DFT results

compound  space group  system  functional  result  experimental value
FeGeTe3  P2_1/m  -  r2SCAN+rVV10  density 6.59 g/cm^3; formation energy ΔE_cp relative to the most competing phases 71 meV/atom; cohesive energy E_c 3.32 eV/atom; D(E_F) 0.53 per eV per atom  -
NbInS4  P1  no spin  r2SCAN+rVV10  density 4.21 g/cm^3; cohesive energy E_c 4.53 eV/atom; D(E_F) 0.315 per eV per atom  -
SnOS  R-3m  -  r2SCAN+rVV10  density 5.42 g/cm^3; formation energy ΔE_cp relative to the most competing phases 168 meV/atom; cohesive energy E_c 4.20 eV/atom  SnOS (phase not stated): density = 5.31 g/cm³ (experimental, not X-ray)
CuMgAuO2  Amm2  -  r2SCAN  density 9.03 g/cm^3; formation energy ΔE_cp relative to the most competing phases 45 meV/atom; cohesive energy E_c 4.39 eV/atom; D(E_F) 0.10 per eV per atom  -
AgCrGe2  P2_1  -  r2SCAN  density 7.47 g/cm^3; formation energy ΔE_cp relative to the most competing phases 251 meV/atom; cohesive energy E_c 3.28 eV/atom; D(E_F) 0.38 per eV per atom  -
PtPdCo2Ge2  Amm2  -  r2SCAN  density 11.35 g/cm^3; formation energy ΔE_cp relative to the most competing phases 117 meV/atom; cohesive energy E_c 4.69 eV/atom; D(E_F) 0.33 per eV per atom  -
ZrFeO4  C2/c  -  r2SCAN+U  density 5.60 g/cm^3  -
2H-Ge  -  -  r2SCAN  density 5.28 g/cm^3; formation energy ΔE_cp relative to the most competing phases 16 meV/atom; cohesive energy E_c 3.86 eV/atom  Ge (Fd-3m): cohesive energy = 3.88 eV per atom (sublimation energy); Ge (diamond cubic, Fd-3m): density = 5.323 g/cm³ (293 K)
ordered Sr0.4Ca0.6O  P-3m1  -  r2SCAN  density 4.13 g/cm^3; formation energy ΔE_cp relative to the most competing phases 27 meV/atom; cohesive energy E_c 5.50 eV/atom  -
FeRhO6S  P2_1/m  -  r2SCAN+U+rVV10  density 4.95 g/cm^3; formation energy ΔE_cp relative to the most competing phases 65 meV/atom; D(E_F) 0.13 per eV per atom  -
NaLi3Tl2Bi2  P-3m1  -  r2SCAN+rVV10  density 7.54 g/cm^3; formation energy ΔE_cp relative to the most competing phases 43 meV/atom; cohesive energy E_c 2.35 eV/atom; D(E_F) 0.00 per eV per atom  -
Ni4GdBa3Cs23F48  P1  -  r2SCAN+U  density 4.40 g/cm^3; formation energy ΔE_cp relative to the most competing phases 40 meV/atom  -
ZnCo2Ti5C5  P4/mmm  -  PBEsol  density 5.95 g/cm^3; formation energy ΔE_cp relative to the most competing phases 49 meV/atom; D(E_F) 0.46 per eV per atom  -
SiSb4  P2_1/m  -  r2SCAN+rVV10  density 6.00 g/cm^3; formation energy ΔE_cp relative to the most competing phases 48 meV/atom; cohesive energy E_c 3.15 eV/atom; D(E_F) 0.16 per eV per atom  -
Tc2TiO6  Pbcn  -  r2SCAN+U  density 5.85 g/cm^3; formation energy ΔE_cp relative to the most competing phases 29 meV/atom  -
YCu5O4  C2/c  -  r2SCAN  density 5.96 g/cm^3; formation energy ΔE_cp relative to the most competing phases 33 meV/atom; cohesive energy E_c 4.82 eV/atom  -
PtNi8  I4/mmm  -  r2SCAN  density 11.02 g/cm^3; formation energy ΔE_cp relative to the most competing phases 8 meV/atom; cohesive energy E_c 4.80 eV/atom; D(E_F) 1.19 per eV per atom  -
GaMn8CsGeSe4  P4/mmm  -  r2SCAN  density 4.53 g/cm^3; formation energy ΔE_cp relative to the most competing phases 43 meV/atom; cohesive energy E_c 3.55 eV/atom  -
Zn3La2P4  P2_1/m  -  r2SCAN+rVV10  density 5.19 g/cm^3; formation energy ΔE_cp relative to the most competing phases -5 meV/atom; cohesive energy E_c 4.07 eV/atom  -
VCoSi  Pnma  -  r2SCAN  density 6.41 g/cm^3; formation energy ΔE_cp relative to the most competing phases -32 meV/atom; cohesive energy E_c 5.24 eV/atom  -
Cu2Nb  P6/mmm  -  r2SCAN  density 9.02 g/cm^3; cohesive energy E_c 4.76 eV/atom; D(E_F) 0.254 per eV per atom  -
CdHgPoTe  Pbam  no spin  r2SCAN+rVV10  density 7.69 g/cm^3; cohesive energy E_c 1.99 eV/atom  -
ZrY4Si  P4mm  -  r2SCAN  density 4.72 g/cm^3; formation energy ΔE_cp relative to the most competing phases 201 meV/atom; cohesive energy E_c 4.65 eV/atom; D(E_F) 0.65 per eV per atom  -
HfZr3O8  P-1  -  r2SCAN  density 6.85 g/cm^3; formation energy ΔE_cp relative to the most competing phases 1 meV/atom; cohesive energy E_c 7.60 eV/atom  -